{"formula": "YbAuAl", "sg": "No. 62", "xc": "r²SCAN", "atomic volume [Å^3/atom]": 20.6}